compound  space group  functional  result
Cs2RuO4  Pnma  HSE06 hybrid DFT  computed smallest valence-to-conduction band separation at the same k-point 2.70 eV
TaNb2Se6  C2/m  r2SCAN+rVV10  closest Nb–Se contact distance 2.56 Å; closest Ta–Se contact distance 2.58 Å
Na2Zn(PO4)(OH)  P21/c  r2SCAN meta-GGA  avg. Bader charge (Na) 0.89 e; avg. Bader charge (Zn) 1.35 e; avg. Bader charge (H) 0.62 e; avg. Bader charge (P) 3.86 e; avg. Bader charge (O) -1.52 e
BaYbSi4N7  P6_3mc  r2SCAN meta-GGA  avg. Bader charge (Ba) 1.48 e; avg. Bader charge (Yb) 2.07 e; avg. Bader charge (Si) 3.13 e; avg. Bader charge (N) -2.30 e
SrAlNbO5  C2/c  r2SCAN meta-GGA  11 component of the elastic stiffness tensor in Voigt notation 187 GPa; 12 component of the elastic stiffness tensor in Voigt notation 74.2 GPa; 13 component of the elastic stiffness tensor in Voigt notation 73.0 GPa; 22 component of the elastic stiffness tensor in Voigt notation 286 GPa; 23 component of the elastic stiffness tensor in Voigt notation 87.5 GPa; 33 component of the elastic stiffness tensor in Voigt notation 238 GPa
Sr2OIF  Cmme  r2SCAN+rVV10  bulk modulus B0 33 GPa
Pd3Zn5  Cmmm  r2SCAN meta-GGA  DOS at EF 0.33 per eV per atom
Sc2Ga3Si2  C2/m  r2SCAN meta-GGA  Sc 3d PDOS at EF (states/eV/Sc atom) 0.49; Ga 4s PDOS at EF (states/eV/Ga atom) 0.043; Ga 4p PDOS at EF (states/eV/Ga atom) 0.14; Si 3p PDOS at EF (states/eV/Si atom) 0.14
La6IrO12  R-3  r2SCAN meta-GGA  number of 5d electrons per lanthanum atom in filled states 1.1; centre of gravity of the occupied La 5d states with respect to the top of the valence band -2.14 eV; number of 4f electrons per lanthanum atom in filled states 0.2; centre of gravity of the occupied La 4f states with respect to the top of the valence band -1.22 eV; number of 5d electrons per iridium atom in filled states 6.0; centre of gravity of the occupied Ir 5d states with respect to the top of the valence band -4.57 eV
YFeCoGe2  I-4m2  r2SCAN meta-GGA  E_form -0.5 eV per atom
CeTiF7  P2_1  r2SCAN+U  site-resolved magnetic moment (Ce) 0.93 Bohr magnetons
Cs2CuBr7  I4/mmm  r2SCAN+rVV10  avg. Bader charge (Cs) 0.87 e; avg. Bader charge (Cu) 0.77 e; avg. Bader charge (Br) -0.36 e